{"compound": "the gas-phase dissociative ionization e⁻ + Co(CO)(NO)(OH2) → Co(CO)(NO)⁺ + H2O + 2 e⁻", "method": "PBE0-D3(BJ)//ωB97X-D3(BJ)", "remark": "not checked against measurements", "thermochemical threshold energy at 0 K [eV]": 8.18}
{"compound": "a-Si3N4 slab terminated by NH2 (4.3 nm⁻²) and NH (4.3 nm⁻²)", "system": "iodoethane adsorbed, surface cell area 1.16 nm², p = 10 Pa", "method": "transition-state theory on optB88-vdW//r2SCAN+rVV10", "remark": "not checked against measurements; one patch of a glass that a learned potential made; the slab has a lower form", "log10 of the equilibrium fractional coverage by the intact molecule, ignoring reactions (250 °C)": -6.9}
{"compound": "aqueous complexation of [Ga(H2O)6]³⁺ with the dianion C6H4O2²⁻ yielding [Ga(C6H4O2)(H2O)4]⁺ plus 2 H2O", "system": "ligand, in any protonation state: catecholate", "method": "r2SCAN-D4/SMD//B3LYP-D4 with no outer waters", "remark": "the same calculation in ωB97M-V/SMD missed its lab check; the method's mean absolute error on like measurements is 8.8 log units", "log10 of the binding constant at 25 °C": 42.5}
{"compound": "Mo3Si (110) surface", "space_group": "Pm-3n", "system": "outer planes as cut: Mo2/Mo2/Si2/Mo2 at depths of 0.0/0.9/1.7/2.6 Å", "method": "r2SCAN+rVV10//rev-vdW-DF2", "remark": "not checked against measurements", "surface energy (at mid-range chemical potentials) [J/m²]": 3.82}
{"compound": "the sublimation 1/2 Ti2(C6H15NSi)2(NMe2)4(s) → TiC10H27N3Si(g) (C6H15NSi has SMILES CC(C)(C)[Si](C)(C)[N-2])", "system": "molecular crystal, space group P21/c, 2 formula units per primitive cell", "method": "PBE0-D4//rev-vdW-DF2", "remark": "the same calculation in rev-vdW-DF2 missed its lab check on differences between like compounds", "static sublimation energy (no vibrations) [kJ/mol]": 283.3, "sublimation enthalpy at 298 K [kJ/mol]": 279.3}
{"compound": "YIr2Si2", "space_group": "I4/mmm", "method": "RPBE", "remark": "not checked against measurements", "electron-phonon coupling constant λ": 0.335, "transport electron-phonon coupling constant λ_tr (along a)": 0.365, "transport electron-phonon coupling constant λ_tr (along c)": 0.328, "logarithmic average phonon energy ω_log [meV]": 19.2}
{"compound": "pseudomorphic rhodium on osmium (0001)", "method": "r2SCAN+rVV10", "remark": "this method missed its lab check on wetting", "energy per atom to add monolayer 1 from the unstrained bulk metal (negative if it wets) [eV]": -0.40, "energy per atom to add monolayer 2 from the unstrained bulk metal [eV]": 0.04, "energy per atom to add monolayer 3 from the unstrained bulk metal [eV]": 0.06, "change in surface energy from the first monolayer, against the bulk metal [J/m²]": -1.00, "binding energy per atom of the first monolayer against free atoms (positive if bound) [eV]": 6.19, "energy per atom to bury the first monolayer under the substrate's top layer [eV]": 0.63}
{"compound": "single silver adatom on one pseudomorphic layer of Ag on Ru(0001)", "method": "transition-state theory on RPBE with r2SCAN+rVV10's prefactor", "remark": "not checked against measurements; the added element's arrangement is assumed; only a scale, as the barrier is under 3 kT", "rate per path of hopping in the easiest direction (25 °C) [s⁻¹]": 4.7e+11, "rate per path of hopping in the easiest direction (100 °C) [s⁻¹]": 5.7e+11, "rate per path of hopping in the easiest direction (250 °C) [s⁻¹]": 7e+11, "rate per path of hopping in the easiest direction (400 °C) [s⁻¹]": 7.9e+11}
{"compound": "the reaction Ti(NH2)I2* → TiI2* + NH2* on N/Ti-terminated TiN(100)", "method": "r2SCAN+rVV10//rev-vdW-DF2", "remark": "this method puts whole depositions too far uphill", "reaction energy (each species adsorbed separately) [eV]": 1.31}
{"compound": "reaction TaH2F⁺(g) → TaHF⁺(g) + H(g)", "method": "ωB97M-V//ωB97X-D3(BJ)", "remark": "not checked against measurements", "dissociation energy at 0 K [eV]": 2.98}
{"compound": "a-In–Ga–Zn–O with cation ratio In:Ga:Zn = 2:1:2", "system": "O atom (neighbours Zn at 2.00 Å (which has 4 O), In at 2.09 Å (6 O), In at 2.10 Å (5 O)), melt-quench model no. 1, without defects, 1 eV smearing, energy calibration from the experimental ZnO peak position", "method": "r2SCAN with a full core hole", "remark": "such values missed their lab check; a learned potential made the glass", "onset of the O K-edge absorption (where the cross-section reaches 0.25 Mb) [eV]": 530.99, "centroid of the O K-edge absorption (over 528 to 548 eV) [eV]": 538.22, "peak energy of the O K-edge absorption (1st of 3 peaks) [eV]": 533.1, "peak energy of the O K-edge absorption (2nd of 3 peaks) [eV]": 537.3, "peak energy of the O K-edge absorption (3rd of 3 peaks) [eV]": 542.7}
{"compound": "Al3Nb", "space_group": "I4/mmm", "system": "off-center Cl on the Nb site, D0_22 structure", "method": "RPBE", "remark": "not checked against measurements", "formation energy relative to that of Cl's most stable site (extreme Al-rich limit, where a native defect costs no energy) [eV]": 0.00, "formation energy relative to that of Cl's most stable site (extreme Nb-rich limit, where a native defect costs no energy) [eV]": 0.99, "formation energy relative to that of Cl's most stable site (chemical potentials midway between their two extremes) [eV]": 0.00}